{"formula": "lithium pyroarsenate", "sg": "P-1, no. 2", "xc": "HSE06", "calculated energy band gap [eV]": 6.00}
{"formula": "CsO₆RhTe", "sg": "P312, no. 149", "xc": "HSE06", "calculated energy band gap [eV]": 1.78}
{"formula": "Ag₂Br₆MnRb", "sg": "P1, no. 1", "xc": "r2SCAN+U+rVV10", "calculated energy band gap [eV]": 0.00}
{"formula": "LiCe2MnS5", "sg": "Cmc21", "xc": "HSE06", "calculated energy band gap [eV]": 0.83}
{"formula": "BiIrO₆Ra₂", "sg": "Fm-3m, no. 225", "xc": "HSE06", "calculated energy band gap [eV]": 1.17}
{"formula": "MnAg2Zn4", "sg": "Cmmm", "xc": "r²SCAN", "calculated energy band gap [eV]": 0.00}
{"formula": "O₆PmSe₂Tl", "sg": "C2/c, no. 15", "xc": "r²SCAN", "remark": "4f levels left out", "calculated energy band gap [eV]": 4.03}
{"formula": "Ba₂Bi₂CaCuF₁₄", "sg": "C2/c, no. 15", "xc": "HSE06", "calculated energy band gap [eV]": 4.61}
{"formula": "titanium tribromide", "sg": "P-1, no. 2", "xc": "HSE06", "calculated energy band gap [eV]": 2.35}
{"formula": "Cl₆InLiTh", "sg": "P-31c, no. 163", "xc": "r2SCAN+rVV10", "calculated energy band gap [eV]": 3.42}
{"formula": "H₃O₅Re", "sg": "P-1, no. 2", "xc": "HSE06", "calculated energy band gap [eV]": 5.59}
{"formula": "CoI₄LiRb", "sg": "P2₁/m, no. 11", "xc": "r2SCAN+U+rVV10", "calculated energy band gap [eV]": 2.04}
{"formula": "AuCaLaSn", "sg": "F-43m, no. 216", "xc": "HSE06", "calculated energy band gap [eV]": 0.00}
{"formula": "Hf₄Ru₅Zr", "sg": "P4/mmm, no. 123", "xc": "r²SCAN", "calculated energy band gap [eV]": 0.00}
{"formula": "CoH₈Li₂Pm", "sg": "P-3m1, no. 164", "xc": "HSE06", "remark": "4f levels left out", "calculated energy band gap [eV]": 2.08}
{"formula": "HINa₂", "sg": "P4/nmm, no. 129", "xc": "HSE06", "calculated energy band gap [eV]": 4.97}
{"formula": "NiNpSe₃Tl", "sg": "P2₁/m, no. 11", "xc": "r2SCAN+rVV10", "calculated energy band gap [eV]": 0.00}
{"formula": "CaMoP₂Ru", "sg": "I-4m2, no. 119", "xc": "HSE06", "calculated energy band gap [eV]": 0.00}
{"formula": "AsRhTi", "sg": "Pnma, no. 62", "xc": "HSE06", "calculated energy band gap [eV]": 0.00}
{"formula": "N₃ScY₂", "sg": "P-3m1, no. 164", "xc": "HSE06", "calculated energy band gap [eV]": 0.99}
{"formula": "Cu₂La₃Si₃", "sg": "Cmcm, no. 63", "xc": "r²SCAN", "calculated energy band gap [eV]": 0.00}
{"formula": "Ge₂NiPt₃", "sg": "Ibam, no. 72", "xc": "HSE06", "calculated energy band gap [eV]": 0.00}
{"formula": "CaMnNiP₂", "sg": "I-4m2, no. 119", "xc": "r²SCAN", "calculated energy band gap [eV]": 0.00}
{"formula": "Hf₆InSn", "sg": "P4/mmm, no. 123", "xc": "r²SCAN", "calculated energy band gap [eV]": 0.00}